Computed values

Calculations on Al₅S₈ (#216) with r²SCAN yield a volume of 18.6 Å³/atom.